First-principles data

r²SCAN predicts that Cu$_{2}$FeSnS$_{4}$ (copper iron tin sulphide) [I$\bar{4}$2m] has an ab-plane effective electron mass of 0.74 m0 and a m$_{e}$* along c of 4.1 m0.
r²SCAN predicts that Lu2Mo3O12 [P-421m] has an ab-plane effective electron mass of 2.3 m0 and a m$_{e}$* along c of 1.7 m0.
r²SCAN+rVV10 gives F$_{4}$In$_{2}$Zn [P2$_{1}$/m] an effective electron mass in the b direction of 0.44 m0, an electron effective mass at 2° from the c axis of 0.50 m0 and a CB effective mass m$_{e}$* at 2° from the a* direction of 1.1 m0.
r²SCAN predicts that CLuNa$_{2}$O$_{7}$P [P2$_{1}$/m] has an electron effective mass along a of 0.52 m0, an effective electron mass in the b direction of 0.58 m0 and a m$_{e}$* along c of 0.67 m0.